- AgNbO3 (R-3): r2SCAN+rVV10 bulk modulus 114 GPa
- monoclinic Mg₄ZnO₅ (C2/m): DFT-r2SCAN bulk modulus 171 GPa
- SrPtSb (P-6m2): r2SCAN+rVV10 bulk modulus 70 GPa
- monoclinic BaHf₂SnS₆ (P2₁/m): r2SCAN+rVV10 bulk modulus 39 GPa
- trigonal BeAl₂C₂ (P3̄m1): DFT-r2SCAN bulk modulus 178 GPa
- orthorhombic YRh₂As (Pnma): r2SCAN+rVV10 bulk modulus 163 GPa
- orthorhombic NbO₂ (Pna2₁): DFT-r2SCAN bulk modulus 215 GPa; vs experimental value: NbO2 (I41/a): bulk modulus = 235 GPa
- trigonal K₅Na₁₃Ba₉O₁₈ (P31m): r2SCAN+rVV10 bulk modulus 51 GPa
- Ni26Bi15S16 (Pm): r2SCAN+rVV10 bulk modulus 72 GPa
- Li2SbAsO4F4 (P-1): r2SCAN+rVV10 bulk modulus 104 GPa
- PdAl5F18 (P-1): DFT-r2SCAN bulk modulus 49 GPa
- CsMg4P3 (P4/mmm): DFT-r2SCAN bulk modulus 33 GPa